Within r²SCAN, Rh₂Cu (#164) is found to have a mean net atomic charge of Rh from Bader analysis of -0.09 e and a mean net atomic charge of Cu from Bader analysis of 0.17 e.
Ru₂Si₃ (#60) was studied in r²SCAN, where its mean net atomic charge of Ru from Bader analysis equals -0.96 e and its mean net atomic charge of Si from Bader analysis equals 0.64 e.
Within r²SCAN+rVV10, Y2AgAuSe4 (P-6m2) is found to have a mean net atomic charge of Ag from Bader analysis of 0.31 e, a mean net atomic charge of Y from Bader analysis of 1.98 e, a mean net atomic charge of Au from Bader analysis of 0.07 e and a mean net atomic charge of Se from Bader analysis of -1.09 e.
C31H32BrN3O3 (P1) was studied in r²SCAN+rVV10, where its mean net atomic charge of C from Bader analysis equals 0.19 e, its mean net atomic charge of H from Bader analysis equals 0.04 e, its mean net atomic charge of O from Bader analysis equals -1.17 e, its mean net atomic charge of N from Bader analysis equals -1.20 e and its mean net atomic charge of Br from Bader analysis equals -0.11 e.